First-principles data

Task: estimate the r²SCAN + spin-orbit coupling result for AgAuS (space group P2_1/m) (remark: The undoped crystal's own electrons and holes change the coefficient by 10 μV/K or more up to 10¹⁸ per cm³ at 600 K and up to 10¹⁹ at 900 K, and the second set's often at heavier doping and lower temperature too. Those values, of which some even have their sign reversed, hang on the gap, and on giving electrons and holes the same relaxation time. r2SCAN usually makes a gap too narrow. HSE06 gives these bands a gap of 0.75 eV).
Answer: equilibrium electron-hole pair density of the undoped crystal at 300 K 3.8e+15 per cm³, equilibrium electron-hole pair density of the undoped crystal at 600 K 4.6e+17 per cm³ and equilibrium electron-hole pair density of the undoped crystal at 900 K 3.2e+18 per cm³

Q: What does HSE06 + spin-orbit coupling give for indium(III) telluride (In2Te3) (space group Imm2)?
A: The equilibrium electron-hole pair density of the undoped crystal at 600 K is 3.6e+15 per cm³ and the equilibrium electron-hole pair density of the undoped crystal at 900 K is 1.5e+17 per cm³.